Simulation summary

Task: estimate the r2SCAN meta-GGA result for InAlN2(100) (Pna2_1, orthorhombic).
Answer: ionization potential (IP) 5.4 eV

Task: estimate the r2SCAN meta-GGA result for Mg2CdS3(10-14) (P-3m1, trigonal).
Answer: ionization potential (IP) 5.6 eV

Q: What does r2SCAN meta-GGA give for CaNd2Ga2O7(010) (Cc, monoclinic) (remark: 4f levels left out)?
A: The ionization potential (IP) is 6.2 eV.

Q: What does r2SCAN+rVV10 give for the (0001) surface of PbS2 (P-3m1)?
A: The ionization potential (IP) is 6.8 eV.

Task: estimate the r2SCAN+rVV10 result for the (11-20) surface of NaSnP (R3m).
Answer: ionization potential (IP) 4.0 eV

Q: What does r2SCAN+rVV10 give for MgSnP2(110) (I-42d, tetragonal)?
A: The ionization potential (IP) is 5.7 eV.

Q: What does r2SCAN+U give for Hg4Ti6Ta4O25(100) (P-1, triclinic)?
A: The ionization potential (IP) is 6.4 eV.

Q: What does r2SCAN meta-GGA give for the (01-11) surface of CaCu2Se2 (P-3m1)?
A: The ionization potential (IP) is 4.1 eV.

Task: estimate the r2SCAN meta-GGA result for Ca4SnTe5(001) (P2_1/m, monoclinic).
Answer: ionization potential (IP) 4.8 eV

Task: estimate the r2SCAN+U result for Mn2Cr5SbO12(10-10) (P-3m1, trigonal).
Answer: ionization potential (IP) 4.9 eV

Q: What does r2SCAN+rVV10 give for MgHf(BO3)2(01-12) (R-3, rhombohedral)?
A: The ionization potential (IP) is 8.1 eV.

Q: What does r2SCAN meta-GGA give for the (01-1) surface of Ca5Ge3O11 (C2/m)?
A: The ionization potential (IP) is 5.9 eV.

Task: estimate the r2SCAN+rVV10 result for TlTaO3(211) (Pm-3m, cubic).
Answer: ionization potential (IP) 5.4 eV

Task: estimate the r2SCAN meta-GGA result for Mg3BN3(110) (P4/mmm, tetragonal).
Answer: ionization potential (IP) 3.8 eV

Q: What does r2SCAN+rVV10 give for the (11-20) surface of Be4TeSe3 (P3m1)?
A: The ionization potential (IP) is 5.5 eV.

Q: What does r2SCAN+D4 give for AsPSe3(010) (P2_1/c, monoclinic)?
A: The ionization potential (IP) is 5.5 eV.